Cs₂BaCaZnSe₄ in Cm, No. 8 by AM05 (remark: doubtful: it includes the strain energy of another functional's geometry) → energy of mixing from Cs2BaZn2Se4 and Cs2BaCa2Se4 in the C2/m structure 5.130 meV/atom